Task: estimate the DFT (PBEsol) result for the (100) surface of In5P3Sb2 (Imm2) (6.5 Å film).
Answer: calculated band gap 0.42 eV

Q: What does GLLB-SC give for a (110)-oriented surface of rock-salt NaF (Fm-3m, no. 225) (11.3 Å film)?
A: The calculated band gap is 12.06 eV.
In the lab, bulk NaF (NaCl structure, Fm-3m) shows a band gap of 11.6 eV.

Task: estimate the HSE06@PBE result for a two-dimensional (2D) nanosheet of 3R-MoS2 (1 layer).
Answer: calculated band gap 2.20 eV

Task: estimate the DFT (PBE) result for Sr4ZrSn3O12 (P4/m, no. 83).
Answer: calculated band gap 2.66 eV

Q: What does DFT-LDA give for AlGaAs2 (P3m1, no. 156)?
A: The calculated band gap is 0.73 eV.

Q: What does DFT (PBEsol) give for the (0001) surface of lonsdaleite (C) (P63/mmc) (12.5 Å film, hydrogen-capped)?
A: The calculated band gap is 2.42 eV.
As measured, C (diamond, Fd-3m) has a band gap of 5.47 eV (undoped).

Q: What does DFT (PBEsol) give for a (110)-oriented surface of VCoSi (F-43m, no. 216) (11.4 Å film)?
A: The calculated band gap is 0.00 eV.

Task: estimate the DFT (PBEsol) result for a (010) surface slab of HfSnO4 (about 7 Å thick ({100} on the underlying tetragonal axes)).
Answer: calculated band gap 2.26 eV

Task: estimate the HSEsol result for TlVO3 (Pbcm).
Answer: calculated band gap 3.92 eV

Task: estimate the DFT (r2SCAN) result for a (11-20)-oriented surface of SrGaAl2Si (P-3m1, no. 164) (8.4 Å film).
Answer: calculated band gap 0.00 eV

Q: What does DFT (PBEsol) give for a (010)-oriented surface of FeNiB2 (Pmc2_1, no. 26) (11.7 Å film)?
A: The calculated band gap is 0.00 eV.

Q: What does HSE06@PBE give for a two-dimensional (2D) nanosheet of In2Ga4Se3S3 (Cm, no. 8) (2 layers)?
A: The calculated band gap is 2.27 eV.